{"compound": "LuO2", "space_group": "C2/m", "method": "r2SCAN", "remark": "without LO-TO splitting", "ω_max(Γ) [1/cm]": 910}
{"compound": "tetracobalt nitride", "space_group": "Pm-3m", "system": "(111) biaxial strain, ε = -1.5%", "method": "r2SCAN", "cell volume per atom [A^3/atom]": 10.1}
{"compound": "AlNb6Pt", "space_group": "Pm-3", "method": "HSE12s", "average DOS within approximately ±0.2 eV of the Fermi level [states/eV per atom]": 1.188}
{"compound": "As2SSe2", "space_group": "C2/m", "measured": "As2SSe2 (amorphous): optical gap 1.94 eV", "method": "SCAN0", "calculated E_gap [eV]": 1.52}
{"compound": "CoIn4", "space_group": "I4/mmm", "method": "r2SCAN", "remark": "without LO-TO splitting", "ω_max(Γ) [1/cm]": 182}
{"compound": "IrNbPb", "space_group": "F-43m", "system": "lattice fixed to that of NbIrSn", "method": "evGW0@PBEsol", "calculated smallest direct gap [eV]": 1.982}
{"compound": "AlAuSSe", "space_group": "P-1", "method": "rMS-RPBEl", "me* [m_0]": 0.28}
{"compound": "Eu4MgSe2Te3", "space_group": "R3m", "method": "MACE-MPA-0 (machine-learned potential)", "elastic stiffness c44 [GPa]": 27.93, "Hill-averaged Poisson ratio": 0.284, "vL (polycrystal) [km s⁻¹]": 3.310, "speed of sound (shear waves, polycrystal) [km s⁻¹]": 1.818, "Debye temperature from elastic constants [K]": 192.5}
{"compound": "TiSi4C5", "space_group": "Cm", "method": "PET-OMat-S (machine-learned potential)", "minimum optical phonon frequency ω_min at the Γ point (imaginary modes negative) [1/cm]": 142.3}
{"compound": "MnPbY", "space_group": "P63/mmc", "system": "lattice fixed to that of ScMnPb", "method": "r2SCAN", "average DOS within approximately ±0.2 eV of the Fermi level [states/eV per atom]": 0.743, "spin polarization ratio near the Fermi energy [%]": -43.02, "maximum site-projected spin moment [Bohr magnetons]": 3.871}
{"compound": "AgVGe", "space_group": "P4/nmm", "system": "on the lattice of MgVGe", "method": "optPBE-vdW", "average DOS within approximately ±0.2 eV of the Fermi level [states/eV per atom]": 1.026}
{"compound": "AlCoHfRu", "space_group": "F-43m", "method": "MACE-MPA-0 (machine-learned potential)", "G_Hill [GPa]": 95.10, "VRH Young's modulus [GPa]": 244.4, "elastic stiffness c11 [GPa]": 307.3, "elastic stiffness c12 [GPa]": 130.9, "elastic stiffness c44 [GPa]": 100.0, "Hill-averaged Poisson ratio": 0.285}